{"compound": "NaLi2LaP2", "space_group": "P-3m1", "system": "(11-20) surface, 8.6 Å film", "method": "MS0", "remark": "doubtful: it includes the strain energy of another functional's geometry", "surface energy [J/m²]": 0.87}
{"compound": "Mg₂Pt₃Pd₈", "space_group": "P1̄, no. 2", "system": "(010) surface plane, 11.8 Å film", "method": "rev-vdW-DF2", "remark": "doubtful: it includes the strain energy of another functional's geometry", "surface energy [J/m²]": 1.88}
{"compound": "AcZnPO", "space_group": "P4/nmm, no. 129", "system": "(100) surface plane, 6.1 Å film", "method": "r²SCAN", "surface energy [J/m²]": 1.01}
{"compound": "NiAu2In", "space_group": "I4/mmm", "system": "(100) surface, 6.1 Å film", "method": "r²SCAN", "surface energy [J/m²]": 1.06}
{"compound": "ZnAl", "space_group": "P4/nmm", "system": "(100) surface, 7.0 Å film", "method": "HISS", "remark": "doubtful: it includes the strain energy of another functional's geometry", "surface energy [J/m²]": 1.01}
{"compound": "Zr2ZnIn", "space_group": "I4/mmm", "system": "(100) surface, 4.3 Å film", "method": "BEEF-vdW", "remark": "doubtful: it includes the strain energy of another functional's geometry", "surface energy [J/m²]": 1.42}
{"compound": "TiAl2", "space_group": "Pmmn", "system": "(010) surface, 9.4 Å film", "method": "PET-MAD-S 1.6 (machine-learned potential)", "surface energy [J/m²]": 1.66}
{"compound": "Ti₄Fe", "space_group": "I4/m, no. 87", "system": "(101) surface plane, 11.0 Å film", "method": "HSE06", "remark": "doubtful: it includes the strain energy of another functional's geometry", "surface energy [J/m²]": 2.42}
{"compound": "In₃AlAs₄", "space_group": "P3m1, no. 156", "system": "(112̄0) surface plane, 4.2 Å film", "method": "HSE06", "surface energy [J/m²]": 0.43}
{"compound": "Ag₃Te", "space_group": "P6₃/mmc, no. 194", "system": "(112̄0) surface plane, 9.2 Å film", "method": "optB86b-vdW", "remark": "doubtful: it includes the strain energy of another functional's geometry", "surface energy [J/m²]": 0.60}
{"compound": "Ag₃BrI₂", "space_group": "Imm2, no. 44", "system": "(010) surface plane, 13.5 Å film", "method": "r2SCAN+D4", "surface energy [J/m²]": 0.17}
{"compound": "Rb₂LiCrI₆", "space_group": "P3̄m1, no. 164", "system": "(101̄0) surface plane, 20.5 Å film", "method": "LDA", "remark": "doubtful: it includes the strain energy of another functional's geometry", "surface energy [J/m²]": 0.10}